Calculated properties

We ran DFT-PBEsol on Al₅NiPtBa (100) (Imm2, #44) (slab thickness = 4.1 Å) and found that its E_surf is 1.29 J/m^2.
We ran rVV10 on Pt₂Sn₂TaSe₁₀ (P3̄m1, #164) and found that its mean density of states in a window of roughly ±0.4 eV centred on EF is 0.295 states/eV per atom.
We ran DFT-r2SCAN on Sb substituting for S (site 4 of 4) in MgCd5S6 (R3) (16.7% Sb) and found that its unit-cell edge length a is 7.226 angstrom, its lattice constant c is 21.03 angstrom, its average distance from the dopant site to its 4 nearest neighbors is 2.762 angstrom and its volumetric strain based on volume per atom is 6.017 %.
We ran DFT-PBEsol on RhZr₄Ge (100) (I422, #97) (slab thickness = 6.5 Å) and found that its work function Φ is 3.38 eV.
When mercury substituting for indium (site 2 of 2) in In₂ScNaCl₆ (R3, #146) (site fraction 1/8) is calculated with WC, the total magnetic moment per cell is 1 Bohr magnetons and the largest single-site spin moment (m_max) is 0.345 Bohr magnetons.
We ran DFT-PBEsol on Sb₄Te₃ (112̄0) (R3̄m, #166) (slab thickness = 6.5 Å) and found that its E_surf is 0.45 J/m^2.
We ran SevenNet-0 (machine-learned potential) on Al₆Co₅Fe (Cmmm, #65) and found that its V/N is 11.6 Å³ per atom.
When lead substituting for tin in SnYLa₂ (P4/mmm, #123) (x_Pb = 12.5%) is calculated with DFT-r2SCAN, the mean density of states in a window of roughly ±0.4 eV centred on EF is 1.163 states/eV per atom.
We ran mTASK on a thin film exposing the (101) face of Ra₂TeH₂ (film thickness ~8 Å, plane indexed on the ordered lattice, I replacing the outermost H atoms) and found that its ionization energy is 3.92 eV.
We ran HSE12 on GaZnPdRh (P4mm, #99) and found that its calculated bandgap energy is 0.00 eV.
We ran MGGAC on arsenic substituting for sulfur (site 2 of 3) in AlPS₃Se (P1, #1) (site fraction 1/18) and found that its total magnetic moment per cell is 1.012 Bohr magnetons and its largest single-site spin moment (m_max) is 0.390 Bohr magnetons.
When Rh₃Li₂NaS₆ (R3̄, #148) is calculated with AM05, the conduction-band effective mass is 0.38 mₑ.